At the r2SCAN+rVV10 level, substitutional Au on the Se site in freestanding 2H-WSe2 monolayer (remark: not checked against measurements) shows a formation energy when neutral (from fcc Au and solid Se) of 3.52 eV.
According to r2SCAN+rVV10, substitutional Hf on the S site in freestanding 2H-MoS2 monolayer (remark: a lower bound, as the guest's own compounds aren't counted; not checked against measurements) has a neutral defect formation energy under Mo-rich conditions, with μ_Hf referenced to hcp Hf of 1.40 eV and a neutral defect formation energy under S-rich conditions, with μ_Hf referenced to hcp Hf of 2.79 eV.
According to rev-vdW-DF2, an adatom of Ag on free-standing monolayer h-BN (remark: not checked against measurements) has a neutral-state formation energy with face-centred cubic silver as the reference phase of 2.57 eV.
According to HSE06, SH_Se defect in free-standing single-layer 2H-MoSe2 (remark: not checked against measurements) has a formation energy when neutral (from α-S, H2 gas and solid Se) of 1.04 eV.
At the rev-vdW-DF2 level, the Nb_W defect in freestanding single-layer 2H-WS2 at +4% biaxial strain (remark: not checked against measurements) shows a neutral formation energy from bcc Nb and bcc W of -1.10 eV.
According to r2SCAN+rVV10, substitutional Zn on the Mo site in freestanding 2H-MoTe2 monolayer (remark: a lower bound, as the guest's own compounds aren't counted; not checked against measurements) has a neutral defect formation energy under Mo-rich conditions, with μ_Zn referenced to hcp Zn of 3.18 eV and a neutral defect formation energy under Te-rich conditions, with μ_Zn referenced to hcp Zn of 2.52 eV.